First-principles data

DFT-r2SCAN run on Hg₄BeS₅ (space group I4̄) finished: shear modulus of elasticity = 21 GPa, Young's modulus E = 56 GPa
DFT-r2SCAN run on Ge₂Te₃ (space group P3̄1m) finished: density = 5.69 g/cm^3, energy relative to the most stable decomposition products = 25 meV per atom, cohesive energy (E_coh) = 2.95 eV per atom, total DOS at the Fermi energy = 0.42 per eV per atom
DFT-r2SCAN run on CaBeO₂ (space group P2₁2₁2₁), (010) slab finished: surface energy γ = 0.07 J/m2
DFT-r2SCAN run on Y₂ReAl₃ (space group P6₃/mmc) finished: ΔHf = -0.51 eV per atom
r²SCAN+rVV10 run on Hg₄ZnTe₅ (space group R3m) finished: shear modulus of elasticity = 15 GPa, Young's modulus E = 39 GPa
AMSET without the carriers' screening of phonons (r²SCAN's bands fitted to HSE06's, with spin-orbit coupling) run on aluminum monotelluride (AlTe) (space group P6₃/mmc) finished: relative contribution of polar optical phonons to hole scattering in the pure crystal at 300 K = 77 %, p-type power factor anisotropy at 300 K (AMSET, best-axis peak over worst-axis value at the same doping) = 4.4, doping-optimised p-type AMSET power factor along the most favourable axis at 300 K = 11.0 μW/(cm K²), AMSET-predicted p-type electrical conductivity at a carrier density of 10¹⁹ cm⁻³ and T = 300 K = 127 S/cm, μh (p = 10¹⁹ cm⁻³, 300 K, AMSET) = 79 cm²/(V s)
DFT-r2SCAN run on ZrW7 (space group P4/mmm), (113) surface finished: surface energy γ = 3.38 J/m2
r²SCAN+rVV10 run on PbGeS₂ (space group R3m), (101̄1) slab finished: surface energy γ = 0.38 J/m2
DFT-HSE06 run on Sc₇Au₂Te₂ (space group Imm2) finished: ΔHf = -0.83 eV per atom
DFT-r2SCAN run on CaLaZn₁₀ (space group Pmmm) finished: volume = 17.5 Å^3/atom
DFT-HSE06 run on zirconium oxysulfide (ZrOS) (space group P2₁3) finished: calculated Eg = 3.52 eV
DFT-r2SCAN run on VPd₆Al (space group P4/mmm), (112) slab finished: surface energy γ = 1.62 J/m2